{"formula": "SrCo2CuO4", "sg": "P4/mmm", "xc": "DFT-PBEsol", "V/N [Å3/atom]": 13}
{"formula": "cobalt diantimonide", "sg": "I4/mcm", "observed": "CoSb2 (P21/c): formation enthalpy -13 kcal/mol (single crystal, 298 K)", "xc": "DFT-PBEsol", "E_form [eV per atom]": 0.1}